[HSE06] Zr4NbN7 (C2/m): magnetic moment per atom = 0.00 μB per atom
[r2SCAN] GaAlSe₂Br₂ (Pm, #6): bulk modulus B = 14 GPa
[r2SCAN+rVV10] Ba₃NiO₄ (I4/mmm, #139): heat of formation = -2.38 eV atom⁻¹
[r2SCAN+rVV10] Ag₃TaS₄ (Pmn2₁, #31): density = 5.72 g cm⁻³
[HSE06 with spin-orbit coupling where it matters, averaged at 300 K, over all directions] Zn5Ga5SbAs4S5 (Pmm2), carriers: holes: average effective mass of holes with the HSE06 hybrid functional = 0.23 m₀
[r2SCAN+U] Cu₃FeTa₃O₁₂ (R3̄, #148): calculated minimum direct band gap = 1.80 eV
[r2SCAN] VNiH₃ (Cmcm, #63): transport spin polarization (negative if minority spins dominate) = 0.00 %, minimum plasma energy ħω_p over all directions = 1.59 eV, largest principal plasma frequency = 1.91 eV, ρλ product = 25.9 10⁻¹⁶ Ω m², ρλ along the best axis = 24.2 10⁻¹⁶ Ω m², resistivity scaling figure of merit ρ_0 × λ (worst axis) = 27.4 10⁻¹⁶ Ω m²
[r2SCAN] Li₂RhH₃ (Immm, #71): bulk modulus B = 75 GPa